DFT results

alpha-alumina (R$\bar{3}$c), carbon–vacancy complex (CAl–VAl), charge 0, spin 1, about C1 symmetry, nucleus: Al with 6 O at 1.89 to 1.95 Å, part of the defect, 3.71 Å from the atom with the most spin; DD-PBE0 on HSE06 geometries (remark: the ground state is unsure; the isotropic part lacks core polarization); ²⁷Al isotropic hyperfine coupling constant: -0.15 MHz; ²⁷Al anisotropic hyperfine constant b (A∥ = a + 2b): 0.23 MHz